Calculated properties

## Li3Ga3SSe5 (Cm)
HISS results
theoretical band gap: 0.0 eV